Task: estimate the r²SCAN+rVV10 on rescaled PBEsol geometries result for cleavage fracture on a (110) plane decorated with Cu_Fe substitutional defects in Fe (Im-3m) (Cu areal density 4.55 nm⁻², i.e. 1 per 4 in-plane primitive cells, uncharged cell, interlayer spacing 1.97 Å at the cut) (remark: not checked against measurements).
Answer: change in unrelaxed cleavage energy per Cu atom with respect to the pristine crystal -0.62 eV, peak tensile stress in unrelaxed cleavage, approximated by the stress at PBEsol's peak-stress opening 31.2 GPa and relative shift of the maximum traction from the pure-crystal value, estimated at the opening of maximum traction in PBEsol -10.7 %